According to r2SCAN+rVV10, Bi3Se6Te (space group #11) has a net moment of 0.00 μB per atom.
At the r²SCAN level, UMg3Ir4 (space group P4/mmm) shows a net moment of 0.07 μB per atom.
According to r2SCAN+rVV10, AgAuTe (space group #12) has a net moment of 0.00 μB per atom.
According to HSE, ZnMnTi2O6 (space group R3) has a net moment of 0.00 μB per atom.
At the r²SCAN level, Ba3BiO6 (space group #14) (remark: the magnetic order is undecided) shows a net moment of 0.10 μB per atom.
At the r2SCANh level, AsCr11Si24 (space group #22) shows a net moment of 0.03 μB per atom.
According to r²SCAN, Ni2Ti5Zn4 (space group #139) (remark: the magnetic order is undecided) has a net moment of 0.07 μB per atom.
At the r2SCAN+rVV10 level, Cd2HgSe2Te (space group #36) shows a net moment of 0.00 μB per atom.